{"formula": "Nb6WBi", "sg": "P4/nmm", "xc": "r²SCAN", "ρ_calc [g/cc]": 10.15, "energy relative to competing phases [meV per atom]": 37, "crystal binding energy relative to isolated atoms [eV/atom]": 6.11, "DOS at EF [per eV per atom]": 0.87}
{"formula": "SrB2O3(OH)2", "sg": "P31m", "xc": "r2SCAN+rVV10", "total magnetic moment per atom [Bohr magnetons per atom]": 0.0}